Simulation summary

Compound; System; Theory; Remark; E_b = E_slab + E_atom − E_slab+atom [eV]
single Sn adatom on a WS2 monolayer; unreacted with the surface; HSE06+D3(BJ)//r2SCAN+rVV10; the same calculation in r2SCAN+rVV10 missed its lab check; 1.21
single Ag atom adsorbed on Rh(111); unreacted with the surface; r2SCAN+rVV10; "this method missed its lab check; the slab's magnetism may be an artefact"; 2.87
single Mg adatom on fully H-passivated 4H-SiC(0001), one H on every outermost Si atom; unreacted with the surface; HSE06+D3(BJ)//r2SCAN+rVV10; the same calculation in r2SCAN+rVV10 missed its lab check; 0.26
single Co adatom on α-cristobalite SiO2(101) with 4.9 single silanols per nm²; unreacted with the surface; r2SCAN+rVV10; this method missed its lab check; 0.84